When Mn3Co3AsSbP [P-6] is calculated with DFT-PBE, the lattice constant a is 6.164 Å, the lattice constant c is 3.607 Å, the density is 7.966 g/cm³, the mean distance to the nearest neighbour is 2.341 Å, the shortest distance from Mn to its first shell of neighbours is 2.453 Å and the longest distance from Mn to its first shell of neighbours is 3.100 Å.
We ran PET-OMat-S (machine-learned potential) on TiSiC2 [P-4m2] (remark: without LO-TO splitting) and found that its top optical phonon is 733 cm-1.
We ran DFT (LDA) on NiAs-type molybdenum mononitride [P63/mmc] and found that its density of states within about 0.2 eV of the Fermi level is 0.454 states/eV per atom and its mean Fermi velocity is 7.088 10⁵ m/s.
When SiSbAsO7 [P63] is calculated with DFT-PBE, the lattice constant a is 5.023 Å, the lattice constant c is 13.17 Å, the density is 3.888 g/cm³, the mean distance to the nearest neighbour is 1.764 Å, the shortest distance from Si to its first shell of neighbours is 1.782 Å and the longest distance from Si to its first shell of neighbours is 1.821 Å.
We ran DFT-PBE on In2Ag4Cl5Br [P3m1] (+1% biaxial strain in the (10-10) plane) and found that its lattice constant c is 23.77 Å, its density is 3.893 g/cm³, its mean distance to the nearest neighbour is 2.722 Å, its shortest distance from Ag to its first shell of neighbours is 2.601 Å, its longest distance from Ag to its first shell of neighbours is 2.720 Å and its strain normal to the (10-10) plane is -1.370 %.
We ran PET-OMAD-S+D3(BJ) (machine-learned potential) on GeSi3O8 [P3] and found that its volume is 16 Å³/atom.
When PbCdSe2 [P4/mmm] is calculated with PET-OMAD-S (machine-learned potential), the volume is 25 Å³/atom.
We ran DFT-r2SCAN on α-titanium [P63/mmc] and found that its density of states within about 0.2 eV of the Fermi level is 0.865 states/eV per atom and its mean Fermi velocity is 3.258 10⁵ m/s.